First-principles data

With r²SCAN, we obtain for PbTl2HgCl4 (C2/m) an average nearest-neighbor distance at the 8-coordinate Tl site of 3.299 angstrom. Calculations on ThHfCl8 (I-4m2) ((110) biaxial strain, ε = +1.5%) with GGA-PBEsol yield a softest optical mode frequency at q = 0 (negative if unstable) of 34.60 cm-1, a mean high-frequency relative permittivity of 4.179 and a directionally averaged long-wavelength refractive index of 2.044. With vdW-DF-cx, we obtain for AlCa2Ba (P4/mmm) a formation enthalpy of -0.1 eV/atom. Calculations on AgNiHf (I4mm) with HSE yield a density of states within about 0.2 eV of the Fermi energy of 0.263 states/eV per atom and a ⟨vF⟩ of 6.574 10⁵ m/s. With HSE, we obtain for RhRu2 (C2/c) a calculated band gap Eg of 0.0 eV. Calculations on Ir2BaSb2 (I4/mmm) with LDA yield a density of states within about 0.2 eV of the Fermi energy of 0.516 states/eV per atom. Calculations on SrGaAlTe2S2 (Pnc2) with PET-MAD-S 1.6 (machine-learned potential) yield a volume of 29 Å³ per atom. With r²SCAN, we obtain for B7P2Bi3Sb2 (R3m) (at 7.5 GPa) a relative change in volume ΔV/V0 of -6.151 %. With r²SCANh, we obtain for Au2GaScO6 (P2/m) a calculated band gap Eg of 2.2 eV. With r²SCAN, we obtain for ordered CdAs0.25P1.75 (P2) an average electron effective mass of 0.30 m0. Calculations on VAu3SSe3 (R3m) with PET-OMAD-S+D3(BJ) (machine-learned potential) yield a formation enthalpy of -0.1 eV/atom. Calculations on Y2ZrN3 (P-3m1) with r²SCAN yield a volume of 14 Å³ per atom.